Computed values

Calculations on a single Cu adatom on Cu(100) with a quarter monolayer of N with r2SCAN+rVV10 (remark: the added element's arrangement is assumed) yield a shortest distance to an Cu atom at the most stable adsorption site of 2.38 Å, a h_ad at the global-minimum site (zero at the clean surface's outermost atom) of 1.18 Å, a QTAIM (Bader) charge at the minimum-energy site of 0.08 e and an adatom local spin magnetic moment, magnitude, by Hirshfeld analysis at the energetically most favorable site of 0.00 Bohr magnetons.
Calculations on a two-atom system of uncharged H and Fe in free space (lowest-energy state found, classical scattering from the repulsive branch, as a function of c.m. collision energy) with scalar-relativistic MP2 (remark: not checked against measurements; less sure, as one determinant describes the pair poorly) yield a diffusion cross section at 100 eV of 0.739 Å², a diffusion cross section at 300 eV of 0.347 Å², a diffusion cross section at 1000 eV of 0.121 Å² and a diffusion cross section at 3000 eV of 0.0346 Å².
Calculations on gaseous MnMe(CO)2 (name: dicarbonyl(methyl)manganese) with B2GP-PLYP-D3(BJ)//ωB97X-D3(BJ) (remark: the triplet is spin-contaminated, so the true gap may differ much; spin-contaminated) yield a ΔE_elec(triplet − quintet) of 0.52 eV.
Calculations on gaseous As(NMe2) (name: (dimethylamido)arsenic) with B2GP-PLYP-D3(BJ)//ωB97X-D3(BJ) (remark: not checked against measurements) yield a vertical detachment energy (VDE) of the anion of 0.79 eV.
With RPBE, we obtain for Si DB with N_2O backbonding near the Si4O5N2/Si(001) interface (1.9 Å into the amorphous Si4O5N2 from interface 1, total charge 0, reaction: Si-H + NH3 → Si-NH2 + H2) (remark: one path at one site in one model; an end point may not be fully relaxed; not checked against measurements) an energy of the final state with respect to the neutral passivated site alone and a free NH3 molecule of 0.22 eV.
With DD-PBE0 on HSE06 geometries, we obtain for the C-vacancy pair (C_O–V_O) in ferroelectric orthorhombic HfO2 (charge -1, spin 1/2, on the O site with 3 Hf at a mean 2.10 Å and the O site with 4 Hf at a mean 2.18 Å, about C1 symmetry, nucleus: C with 4 Hf at 2.08 to 2.17 Å, part of the defect, 4.42 Å from the atom with the most spin) (remark: this charge is never the stable one; the electron may be partly the host's own) a carbon-13 contact hyperfine coupling of 11.5 MHz, a b(¹³C) (where A∥ = a + 2b) of 5.38 MHz and a Voronoi spin population of the atom of 0.068 electrons.
With transition-state theory on rev-vdW-DF2//r2SCAN+rVV10, we obtain for the reaction Ru(chd)(CO)3 → Ru(chd)(CO)3* (between the inhibitors; Ru(chd)(CO)3 = tricarbonyl(1,3-cyclohexadiene)ruthenium) at a full inhibitor layer of bis(dimethylamino)dimethylsilane (bound by SiMe2(NMe2)2 → SiC6H17N2* + ½ H2; 1.9 per nm²) on pristine Ru(0001) (10 Pa gas pressure, 1.57 nm² cell) (remark: not checked against measurements; from a constrained structure, not a true saddle; the inhibitors move aside, over an unknown barrier; the top may be a constrained point on the way into the layer; with estimated vibrations) a log10 of the net rate per site in s⁻¹ at 150 °C, ignoring competing reactions of -10.7, a log10 of the net rate per site in s⁻¹ at 250 °C, ignoring competing reactions of -9.1 and a log10 of the net rate per site in s⁻¹ at 350 °C, ignoring competing reactions of -7.9.
With r2SCAN on r2SCAN+rVV10 geometries, we obtain for an O atom (bonded to Si and Ti of the surface) of reacted O2 (split into 2 × O (on Si and Ti)) on clean (001) face of TiSi2 in the C54 structure (adsorbed at an areal density of 0.64/nm²) (remark: the thin slab distorts; the surface is metastable, as it has a lower form; other products may be lower) a Bader atomic charge q(O) in the electronic ground state of -1.39 e, a Bader charge on O in the core-hole state, including the charge of the hole of -0.87 e and a core-hole-induced increase in the adsorbate's Bader electron count (overestimates CT) of 0.50.
Calculations on a Br atom (bonded to 2 Ru and Al of the surface; one of 2 alike) of reacted SiBr4 (split into BrSi (on Ru), 2 × Br (on Al and Ru) and Br (on Ru)) on bare RuAl(110) (coverage 1.00 per nm²) with PBEsol ΔSCF on r2SCAN+rVV10 geometries (remark: not checked against measurements; other products may be lower) yield a Br 3d5/2 BE shift (after adding the work function of the surface without adsorbates, reference: Br attached to Si in SiBr4 vapor) of -2.57 eV.
Calculations on the formation of the HCHO⁺/H⁻ ion pair in electron collisions with free OCH3 molecules (parent molecule: methoxy radical) with PBE0-D3(BJ)//ωB97X-D3(BJ) (remark: not checked against measurements) yield a thermochemical reaction threshold ΔE(0 K) of 11.15 eV.
Calculations on the cyclo[CH2CH2CHCHCH] surface species on iridium (211) with rev-vdW-DF2 yield a smallest bond length between C of the adsorbate and Ir of the surface of 2.12 Å and a longest carbon-carbon bond length in the adsorbate of 1.55 Å.
With PBE0-D3(BJ)//ωB97X-D3(BJ), we obtain for the gas-phase EI fragmentation pathway AsHCl2 + e⁻ → AsHCl + Cl⁺ + 2e⁻ (remark: not checked against measurements) a thermochemical reaction threshold ΔE(0 K) of 16.14 eV.
With DFT-HSE06, we obtain for the F interstitial (F_i) in bixbyite In2O3 (Ia-3) (charge 0, spin 1/2, about C1 symmetry, nucleus: In with 6 O at 2.11 to 2.24 Å, 4.64 Å from the atom with the most spin) (remark: the isotropic part lacks core polarization) a ¹¹⁵In HFC tensor principal value closest to zero of -18.0 MHz, an intermediate-magnitude principal value of the ¹¹⁵In hyperfine tensor of -21.6 MHz and a ¹¹⁵In hyperfine A-tensor eigenvalue with the largest absolute value of -21.7 MHz.
Calculations on the reaction [S]* + Mo(CO)6 → [S]Mo(CO)5* + CO at a full inhibitor layer of benzenethiol (bound by PhSH → C6H5* + S* + ½ H2; 2.0 per nm²) on pristine Mo(110) (10 Pa gas pressure, 1.54 nm² cell) with transition-state theory on rev-vdW-DF2//r2SCAN+rVV10 (remark: not checked against measurements; an unconfirmed saddle; with estimated vibrations) yield an Arrhenius activation energy of the reaction from the adsorbed state at 250 °C of 0.44 eV, a log10 of the rate constant from the adsorbed state in s⁻¹ at 250 °C of 4.7, a log10 of the reverse rate constant in s⁻¹ at 250 °C of 0.1 and a log10 of the reaction probability at 250 °C of -8.8.
Calculations on the surface reaction SiO(ads) → O(ads) + Si(ads) on Si-terminated t-MoSi2(112), t = tetragonal with harmonic transition-state theory on RPBE//rev-vdW-DF2 yield a lg(k_rev/s⁻¹) at 300 °C, site-normalised, unit coverages of 6.0 and a base-10 logarithm of the reactive sticking coefficient at 300 °C of 0.0.
Calculations on the gas-phase protolysis Si(CH3)3(N(CH3)2) + HCOOH → Si(CH3)2(N(CH3)2)(OCHO) + CH4 with transition-state theory with Eckart tunneling on PW6B95-D3(BJ)//ωB97X-D3(BJ) (remark: the same calculation in ωB97M-V missed its lab check on rates) yield a log₁₀ of the rate coefficient in cm³ molecule⁻¹ s⁻¹ at 100 °C in the high-pressure limit of -36.5, a log₁₀ of the rate coefficient in cm³ molecule⁻¹ s⁻¹ at 200 °C in the high-pressure limit of -32.2, a log₁₀ of the rate coefficient in cm³ molecule⁻¹ s⁻¹ at 300 °C in the high-pressure limit of -29.3 and a log₁₀ of the rate coefficient in cm³ molecule⁻¹ s⁻¹ at 400 °C in the high-pressure limit of -27.2.
With DFT-r2SCAN, we obtain for an extra K atom in amorphous Ga2O3 (charge +1, mean over cells) (remark: not checked against measurements; a learned potential made the glass; a lower path may be missing) an energy barrier to migrate 10 Å from the most stable site of 3.50 eV.
With a collision-limit estimate on CCSD(T)//PBE0-D3(BJ), we obtain for the gas-phase reaction [AlCl2(SMe)]2 → 2 AlCl2(SMe) (remark: not checked against measurements) an upper bound on log10(k∞/s⁻¹) at 200 °C of -2.2, an upper bound on log10(k∞/s⁻¹) at 300 °C of 1.6 and an upper bound on log10(k∞/s⁻¹) at 400 °C of 4.2.
Calculations on perovskite SrHfO3 with 1 Ga for Hf and 1 interstitial H in 8 formula units (lowest arrangement found, stress-free, space group P1, pseudocubic axes a ≤ b ≤ c, single domain at 0 K and fixed strain) with DFT (LDA) (remark: not checked against measurements) yield a large-signal ε_r (E ∥ c, ±1 MV/cm) of 29.6, a ΔP_c at 1 MV/cm of 2.53 μC cm⁻² and a W_st (1 MV/cm, E ∥ c) of 1.26 J/cm³.
Calculations on one H2O molecule in methyl-terminated OSG (SiCOH) with Me/Si = 1.0 (Si22C22O33H66 cell) (energetically preferred site in one glass model, centered 2.29 Å from the nearest atom of the unperturbed network, closest approach H–O at 2.09 Å, guest at rest) with r2SCAN+rVV10 (remark: the glass is a bond-switching model) yield a highest harmonic vibrational wavenumber of the guest in the rigid glass of 3830 cm-1, a harmonic wavenumber ν̃ of the 2nd highest guest mode in a rigid glass matrix of 3690 cm-1, a harmonic wavenumber ν̃ of the 3rd highest guest mode in a rigid glass matrix of 1610 cm-1, a harmonic wavenumber ν̃ of the 4th highest guest mode in a rigid glass matrix of 500 cm-1, a harmonic wavenumber ν̃ of the 5th highest guest mode in a rigid glass matrix of 270 cm-1 and a harmonic wavenumber ν̃ of the 6th highest guest mode in a rigid glass matrix of 260 cm-1.
With DFT-r2SCAN, we obtain for the (10-11) twin in WC-type MoP (remark: not checked against measurements) a work of separation relative to the crystal's relaxed free surfaces of 3.19 J m⁻² and a W_sep (perfect crystal, cleaved on the boundary planes) of 4.15 J m⁻².
Calculations on the gas-phase bond fission of MoH(CO) yielding Mo(CO) + H with CCSD(T)//ωB97X-D3(BJ) (remark: not checked against measurements) yield a 0 K bond dissociation energy of 2.86 eV.
With transition-state theory on r2SCAN+rVV10, we obtain for the reaction Ti-O + HF → Ti-F + H-O of one molecule with one Ti-O bond in amorphous phase of TiO2 (attack on the Ti of an TiO5 unit at one 1.78 Å bond chosen for a low saddle point, leaving O shared by 2 Ti with a bridging angle of 131°) (remark: not checked against measurements; a learned potential made the glass; other bonds change too; may be several orders of magnitude too high; the search is unsure in glasses with a metal; the attacked bond doesn't fully break; the energy may include a settling of the glass; no tunnelling or back reaction) a log₁₀ k_eff (effective rate per bond in s⁻¹, equilibrium with 1 bar gas, 25 °C) of 9.6.
With r2SCAN+rVV10, we obtain for HF on the fluorinated (0001) surface of wurtzite ZnO, bridging F density 5.6 nm⁻² (intact molecule, surface coverage 0.92 nm^-2) (remark: the slab has an unscreened polarization field; a bond of the surface opens) a net charge of the adsorbed species by Bader partitioning of -0.03 e and a shift in the local vacuum level above the surface upon adsorption of 0.17 eV.
With HISS, we obtain for O_i in a-In-Ga-Zn-O (In:Ga:Zn = 2:1:3) (at a site where it rests at charge 0 as a peroxide ion, with O bonded to In at 2.16 Å, In at 2.25 Å, In at 2.29 Å, and O bonded to Zn at 2.07 Å, Zn at 2.10 Å) (remark: a learned potential made the glass; not checked against measurements, and a related check on crystals missed; one site in one model; includes a lasting rearrangement of the glass) a charge-state transition level (-2/0) under the CBM of 1.15 eV and a charge-state transition level (-2/0) referenced to the VBM of 2.00 eV.
With rev-vdW-DF2, we obtain for the reaction TaCl5(g) + 5/3 (CH3)3CNH2(g) → TaN(s) + 5/3 CH3C(CH2)CH3(g) + 1/3 N2(g) + 5 HCl(g) (remark: this method missed its lab check, putting depositions too far uphill) a reaction energy without zero-point or thermal corrections of 3.89 eV, a Gibbs free energy of reaction at 200 °C and 1 bar partial pressure of each gas of 0.42 eV, a Gibbs free energy of reaction at 300 °C and 1 bar partial pressure of each gas of -0.17 eV and a Gibbs free energy of reaction at 400 °C and 1 bar partial pressure of each gas of -0.76 eV.
With DFT-HSE06, we obtain for a native O interstitial (O_i) in rutile SnO2 (P4_2/mnm) (ground-state structure at each charge state q) (remark: not checked against measurements) an Ω_rel for q = +2 with E_F at the valence-band maximum of 8.1 Å^3, an Ω_rel for q = +2 with E_F at the conduction-band minimum of 25.7 Å^3, a strain derivative of the defect formation energy, dE_f/dε, for biaxial tension in the (001) plane, q = +2, E_F at the VBM of -138 meV/%, a strain derivative of the defect formation energy for uniaxial stress along [100] (tensile strain positive), charge state +2, E_F at the VBM, minimum over defect orientations of -51 meV/% and a maximum strain derivative of the defect formation energy over orientations, uniaxial tension along [100], charge state +2, Fermi level at the VBM of -7 meV/%.
Calculations on the reaction Si2H5* → SiH2* + SiH3* (decomposition of an adsorbed fragment; the group's SiH3 moves to a surface Si atom that is three or more bonds from its site, and its Si atom bonds to a surface Si atom that is two bonds from its site) at the two atoms of one dimer (Si-Si2H5 and Si-H) on Si(001) 2×1 surface without co-adsorbates (in-plane supercell area 2.36 nm²) with r2SCAN+rVV10 (remark: other bonds change too) yield a zero-point vibrational energy correction to the barrier height of -0.03 eV.
With DFT-r2SCAN, we obtain for fluorite-type PtGa2 (remark: not checked against measurements) a dimensionless electron–phonon coupling λ_el-ph of 0.692, a transport e-ph coupling strength λ_tr of 0.666 and an Allen-Dynes logarithmic average phonon frequency of 8.70 meV.
With r2SCAN+rVV10, we obtain for wurtzite Al0.75Sc0.25N with Y on 12.5% of the cation sites (stress-free, one quasi-random Al30Sc12Y6N48 cell, uniform polarization reversal through the layered hexagonal structure) a ½ΔP on switching, c-axis component of 103.1 μC cm⁻², an average anion displacement during polarization switching, measured against the cations of 1.022 Å and an average effective charge carried by an anion during switching of -3.03 e.
With rev-vdW-DF2, we obtain for Al(C2H5)2Cl adsorbed on Al/Ir-terminated IrAl(110) (remark: this method missed its lab check on binding energies) an adsorption free energy in the harmonic approximation at 200 °C and 10 Pa of -0.62 eV, an adsorption free energy in the harmonic approximation at 300 °C and 10 Pa of -0.32 eV and an adsorption free energy in the harmonic approximation at 400 °C and 10 Pa of -0.03 eV.
Calculations on Al(CH3CH(CH2)CH3)2(CH2CHCH2) adsorbed on Al/Co-terminated CoAl(110) with rev-vdW-DF2 (remark: a bond is so stretched that an adsorbate may be little more than its pieces; the program warned about an electronic state; some starts fell apart, so it may be short-lived) yield a smallest bond length between Al of the adsorbate and Co of the surface of 2.41 Å, a nearest-neighbor distance from adsorbate Al to surface Al of 2.80 Å, a smallest bond length between C of the adsorbate and Co of the surface of 2.06 Å, a longest intra-adsorbate Al-C bond length of 2.06 Å, a longest carbon-carbon bond length in the adsorbate of 1.53 Å and a C-H bond length of the adsorbed species of 1.15 Å.